Calculated properties

NiZn7 in #225 by r2SCAN => atomic volume 13.3 A^3/atom
ZrMgK2Se3S in #12, C2/m configuration, 50% heteroatomic pairs by PET-OMat-S (machine-learned potential) => G_VRH 23.10 GPa, Young's modulus (Voigt–Reuss–Hill average) 57.97 GPa, highest Γ-point phonon frequency of the simulation cell 277.2 cm-1, energy relative to the ordered Pm structure 11.42 meV/atom, VRH Poisson's ratio 0.255, longitudinal sound velocity vl (polycrystalline) 4.366 km/s
Pb4SnS5 in R-3m by r2SCAN+rVV10 => computed Eg (direct) 0.387 eV
Cd2Ag3AsO6 in #12, under +3.6% shear between [010] and [100] by LDA (VWN) => density of states within about 0.4 eV of the Fermi energy 0.161 states/eV per atom
RuAc2NaSe6 in #225 by MS1 (remark: not the ground state) => E_form -0.95 eV atom⁻¹
AlW2Nb in #123, P4/mmm configuration, 67% heteroatomic pairs by HSE06 => computed electronic band gap 0.00 eV
Bi2PS in #166 by N12 (remark: doubtful) => density of states within about 0.2 eV of the Fermi energy 0.364 states/eV per atom
MoMgN2 in #194, ε_biax = +1.5% in the (0001) plane by PBEsol => directionally averaged hole effective mass (harmonic mean) 0.388 m_0, strain energy 8.868 meV/atom, mean in-plane normal stress in the tension-positive convention 9.893 GPa
ordered AgAlS1.5Te0.5 in #5 by HSE06 => E_form -0.77 eV atom⁻¹
PtNbS2TeSe in #1, P1 configuration, 80% heteroatomic pairs by r2SCAN+D3(BJ) => atomic volume 21.8 A^3/atom
ordered Mo0.75W0.25O3 in #8, ε_biax = +3% in the (001) plane by rev-vdW-DF2 => strain energy 15.88 meV/atom, mean in-plane normal stress in the tension-positive convention 6.352 GPa
ScInAl2N4 in C2/m by mBJ => effective mass of electrons 0.71 m_0